Computed values

clausthalite (PbSe), (001)-oriented surface, 18.6 Å thick film by MACE-MPA-0 (machine-learned potential) -> surface energy γ 0.16 J/m²
CdSb$_2$ [Pna2$_1$, #33], (100)-oriented surface, 17.0 Å thick film by r2SCAN -> surface energy γ 0.26 J/m²
ZnCd$_2$SSe$_2$ [I$\bar{4}$m2, #119], (100)-oriented surface, 6.3 Å thick film by PBE -> surface energy γ 0.33 J/m²
NbMoN2 [P-6m2], (11-20) surface, 4.4 Å film by PW91 (remark: doubtful: it includes the strain energy of another functional's geometry) -> surface energy γ 1.98 J/m²